Simulation summary

Crystal; Case; Functional; Remark; Rh 3d5/2 BE (vs. EF, one-point calibration to experiment) [eV]; EB(Rh 3d5/2) − EB(substrate Rh 3d5/2) [eV]; Initial-state component of the Rh 3d5/2 binding energy shift with respect to the substrate line [eV]; Final-state (screening) contribution to the Rh 3d5/2 binding energy shift from the substrate line [eV]
clean (111) surface of rhodium; "surface Rh atom (bonded to H and 9 Rh, and to C and B of the adsorbate; 0.1 Å above the adsorbate-free surface's top heavy atom; one of 3 alike) beside intact adsorbed BMe3, at a coverage of 1.01/nm²"; r2SCAN ΔSCF on r2SCAN+rVV10 geometries; its lab check passed, but had no case like this; 307.03; -0.19; -0.30; 0.11